NSc₃ (112̄1) surface (No. 182); DFT-r2SCAN; surface energy per unit area 1.35 J m⁻²